{"compound": "elemental ruthenium (Ru)", "space_group": "Fm-3m, no. 225", "system": "under uniaxial strain perpendicular to (100), in-plane lattice parameters fixed", "method": "RPBE", "remark": "not checked against measurements; in r2SCAN an instability sets in before the peak", "uniaxial-strain ideal strength σ_ideal at the first Cauchy stress maximum [GPa]": 49.7, "engineering strain corresponding to the ideal tensile strength [%]": 24}
{"compound": "BAs", "space_group": "F-43m", "system": "in uniaxial strain normal to (110), lateral lattice held", "method": "GGA-PBEsol", "remark": "not checked against measurements", "uniaxial-strain ideal strength σ_ideal at the first Cauchy stress maximum [GPa]": 34.0, "engineering strain corresponding to the ideal tensile strength [%]": 24}